Computed values

amorphous InGaZnO4 of low density (5.24 g/cm³), Zn atom (neighbours O at 1.81, 1.85 and 1.97 Å; nearest metal Ga at 2.89 Å; 2.44 Å from the defect) at an O vacancy (charge +2; the missing O was bonded to 2 In and 2 Zn; nearest metals In at 2.4 Å, Zn at 2.4 Å, Zn at 2.5 Å, In at 2.7 Å and Ga at 3.4 Å) by LAK ΔSCF on r2SCAN geometries (remark: not checked against measurements; a learned potential made the glass; without the cell's charged background, about 0.2 eV higher per unit of positive charge) → Zn 2p XPS binding energy shift vs. the mean over Zn atoms in the defect-free film 0.76 eV